PBEsol on r2SCAN+rVV10 geometries run on perovskite BaZrO3 with 1 Mg for Zr and 1 W for Zr in 8 formula units, lowest arrangement found, stress-free, space group C2/m, pseudocubic axes a ≤ b ≤ c (remark: not checked against measurements; its symmetry isn't settled) finished: average barium Born charge along a = 2.75 e, average Born dynamical charge of Ba along b = 2.75 e, average Born effective charge of Ba along the c axis = 2.80 e, average zirconium Born charge along a = 6.04 e, average Born dynamical charge of Zr along b = 6.04 e, average Born effective charge of Zr along the c axis = 6.12 e
PBEsol on r2SCAN+rVV10 geometries run on perovskite BaTiO3 with 6 Ba replaced by Ca and 6 Ti by Hf in a supercell of 8 formula units, single quasirandom supercell relaxed to zero stress, Cc, pseudocubic axes ordered a ≤ b ≤ c (remark: not checked against measurements) finished: average barium Born charge along a = 2.68 e, average Born dynamical charge of Ba along b = 2.68 e, average Born effective charge of Ba along the c axis = 2.76 e, average calcium Born charge along a = 2.51 e, average Born dynamical charge of Ca along b = 2.51 e, average Born effective charge of Ca along the c axis = 2.49 e
PBEsol on r2SCAN+rVV10 geometries run on perovskite BaTiO3 with 4 Na for Ba and 4 Ta for Ti in 8 formula units, one quasi-random cell, stress-free, space group Cc, pseudocubic axes a ≤ b ≤ c (remark: not checked against measurements) finished: average barium Born charge along a = 2.71 e, average Born dynamical charge of Ba along b = 2.69 e, average Born effective charge of Ba along the c axis = 2.69 e, average sodium Born charge along a = 1.16 e, average Born dynamical charge of Na along b = 1.18 e, average Born effective charge of Na along the c axis = 1.18 e